Pb3SnSe3Te in R3m, -3% biaxial strain in the (0001) plane, other dimensions held by DFT-HSE06 → calculated band gap 0.18 eV